Computed values

formula & case & method & remark & harmonic ΔG_ads at 200 °C, 10 Pa [eV] & harmonic ΔG_ads at 300 °C, 10 Pa [eV] & harmonic ΔG_ads at 400 °C, 10 Pa [eV] \\
\hline
CH2NH adsorbed on Al/Co-terminated CoAl(110) & - & r2SCAN+rVV10//rev-vdW-DF2 & the same calculation in rev-vdW-DF2 missed its lab check on binding energies; the slab's lower magnetic state isn't used & -1.05 & -0.77 & -0.50 \\
PF3 adsorbed on Ir(111) & - & optB88-vdW//rev-vdW-DF2 & the same calculation in rev-vdW-DF2 missed its lab check on binding energies & -0.65 & -0.40 & -0.15 \\
MoH2Cp2 adsorbed on Mo(321) & - & rev-vdW-DF2 & this method missed its lab check on binding energies & -3.38 & -3.10 & -2.84 \\
Al-terminated Al3Ti(110) slab with adsorbed cyclo[CH2CH2CH2CH2CHCH] & - & r2SCAN+rVV10//rev-vdW-DF2 & the same calculation in rev-vdW-DF2 missed its lab check on binding energies & 0.60 & 0.84 & 1.07 \\
I atom adsorbed on the Al-terminated Al3Ta(110) surface & - & r2SCAN+rVV10//rev-vdW-DF2 & the same calculation in rev-vdW-DF2 missed its lab check on binding energies & -1.93 & -1.73 & -1.53 \\
SiCl3N(C(CH3)(NCH(CH3)2))(CH(CH3)2) adsorbed on Ni/Si-terminated NiSi(111) & - & optB88-vdW//rev-vdW-DF2 & the same calculation in rev-vdW-DF2 missed its lab check on binding energies; a lower, chelated state may have been missed & 0.32 & 0.65 & 0.97 \\
CH3N(CH3)CCH adsorbed on the Al/Ni-terminated NiAl(110) surface & - & optB88-vdW//rev-vdW-DF2 & the same calculation in rev-vdW-DF2 missed its lab check on binding energies & -1.02 & -0.73 & -0.45 \\
Al(EtCp)I2 adsorbed on Al/Ir-terminated IrAl(110) & - & rev-vdW-DF2 & this method missed its lab check on binding energies & -2.12 & -1.79 & -1.47 \\
CH3CH2CHCH2 adsorbed on Ru(10-11) & - & rev-vdW-DF2 & this method missed its lab check on binding energies & -0.45 & -0.17 & 0.11 \\
CH3C(CH3)NH adsorbed on N-terminated ε-TaN(10-11) & - & rev-vdW-DF2 & this method missed its lab check on binding energies & -1.58 & -1.29 & -1.00 \\
CH2CCH2 adsorbed on Co(0001) & - & optB88-vdW//rev-vdW-DF2 & the same calculation in rev-vdW-DF2 missed its lab check on binding energies; the program warned about an electronic state & -0.40 & -0.14 & 0.12 \\
C2H6 adsorbed on Si-terminated MnP-type RhSi(011) (axes b < a < c) & - & r2SCAN+rVV10//rev-vdW-DF2 & the same calculation in rev-vdW-DF2 missed its lab check on binding energies & 0.65 & 0.84 & 1.02 \\
MoCl4 surface species on a Mo5Si3(110) slab with silicon termination & - & RPBE//rev-vdW-DF2 & the same calculation in rev-vdW-DF2 missed its lab check on binding energies; a bond is so stretched that an adsorbate may be little more than its pieces; some starts fell apart, so it may be short-lived & -0.27 & 0.02 & 0.32 \\
CO adsorbed on the Al/Sc-terminated Al3Sc(111) surface & - & rev-vdW-DF2 & this method missed its lab check on binding energies; some starts fell apart, so it may be short-lived & -0.06 & 0.16 & 0.38 \\
HiPr-amd adsorbed on Si-terminated NiSi2(111) & HiPr-amd: N,N'-diisopropylacetamidine & r2SCAN+rVV10//rev-vdW-DF2 & the same calculation in rev-vdW-DF2 missed its lab check on binding energies & -0.05 & 0.26 & 0.56 \\
NO adsorbed on the Si-terminated (10-11) surface of hexagonal MoSi2 & - & r2SCAN+rVV10//rev-vdW-DF2 & the same calculation in rev-vdW-DF2 missed its lab check on binding energies; some starts fell apart, so it may be short-lived & -1.34 & -1.07 & -0.81 \\
surface-bound NH3 on (210)-oriented HfSi (silicon termination, axial lengths b < c < a) & - & optB88-vdW//rev-vdW-DF2 & the same calculation in rev-vdW-DF2 missed its lab check on binding energies & -0.20 & 0.01 & 0.22 \\
cyclo[C(CH2)CHCHCHCH] adsorbed on Si-terminated PtSi(011) (axes b < a < c) & - & RPBE//rev-vdW-DF2 & the same calculation in rev-vdW-DF2 missed its lab check on binding energies & -0.21 & 0.07 & 0.36 \\
CH3Cl* on Ni(111) & - & rev-vdW-DF2 & this method missed its lab check on binding energies & 0.60 & 0.81 & 1.01 \\
SiCl3F adsorbed on Ni-terminated δ-Ni2Si(100) (axes b < a < c) & - & r2SCAN+rVV10//rev-vdW-DF2 & the same calculation in rev-vdW-DF2 missed its lab check on binding energies & 0.19 & 0.44 & 0.69 \\
CH3CH(CH3)NCHCH3 surface species on a CoSi2(111) slab with silicon termination & - & r2SCAN+rVV10//rev-vdW-DF2 & the same calculation in rev-vdW-DF2 missed its lab check on binding energies & 0.01 & 0.32 & 0.62 \\
MoOCl surface species on a Mo3Si(110) slab with silicon termination & - & rev-vdW-DF2 & this method missed its lab check on binding energies & -3.76 & -3.47 & -3.18 \\
Hacac adsorbed on Ru/Si-terminated CsCl-type RuSi(110) & Hacac: acetylacetone (enol) & r2SCAN+rVV10//rev-vdW-DF2 & the same calculation in rev-vdW-DF2 missed its lab check on binding energies & 0.59 & 0.90 & 1.20 \\
Si-terminated IrSi(011) slab (axes b < a < c) carrying adsorbed CH2CNH & - & optB88-vdW//rev-vdW-DF2 & the same calculation in rev-vdW-DF2 missed its lab check on binding energies & -0.88 & -0.59 & -0.30 \\